DFT results

r2SCAN predicts that monoclinic MgAu2Zn2Ga2 in C2/m (remark: metallic, and in good metals electrons carry most of the heat) has a bulk over shear modulus of 4.27, a longitudinal sound speed of 3.50 km/s, a transverse sound speed of 1.48 km/s, a mean sound speed of 1.67 km/s, a Debye temperature of 193 K and a minimum lattice thermal conductivity of 0.54 W/(m K).
r2SCAN shifted to the HSE06 gap predicts that triclinic K2AgCr2O8·2H2O in P-1 has a refractive index at 589 nm (at 37° from a) of 1.95, a refractive index at 589 nm (at 11° from c) of 2.02 and a refractive index at 589 nm (at 33° from b) of 2.27.
r2SCAN+rVV10 gives orthorhombic C2H6O6Sr in P212121 a distance to the next valence band of 0.00 eV.
r2SCAN gives LiSr2TcH6 in P-3m1 a bulk over shear modulus of 1.66, a longitudinal sound speed of 4.16 km/s, a transverse sound speed of 2.40 km/s, a mean sound speed of 2.67 km/s, a Debye temperature of 347 K and a minimum lattice thermal conductivity of 0.95 W/(m K).
r2SCAN gives rhombohedral La2Al17 in R-3m an interband ε2 (3 eV) of 13 and an interband ε2 (5 eV) of 3.8.
r2SCAN gives orthorhombic DyNiSn in Pnma a plasma frequency of 3.50 eV, a rms Fermi velocity of 4.17 ×10⁵ m/s, a resistivity times mean free path of 17.7 ×10⁻¹⁶ Ω m², a lowest plasma frequency of 3.10 eV, a highest plasma frequency of 4.18 eV and a resistivity times mean free path along best axis of 12.0 ×10⁻¹⁶ Ω m².
r2SCAN predicts that double perovskite Sr2ZnWO6 in P21/c has a hole mass (along b) of 0.94 m_e, a hole mass (along a) of 1.2 m_e and a hole mass (normal to the ab plane) of 1.4 m_e.
r2SCAN gives trigonal TiTa3Al2C2 in P3m1 an interband ε2 (3 eV) of 17 and an interband ε2 (5 eV) of 10.